DFT results

HSE06 (relaxed in HSE06) run on substitutional Cl at the O site in low-density amorphous InGaZnO4 (ρ = 4.75 g/cm³), O site with Ga–O = 1.82 Å and In–O = 2.06, 2.11 Å before defect formation (remark: a learned potential made the glass; not checked against measurements; one site in one model; the ion has left its site, so it's more like an interstitial near a neutral vacancy; a lower form of another sort isn't counted) finished: trap depth Ec − Et (+/−) = 0.11 eV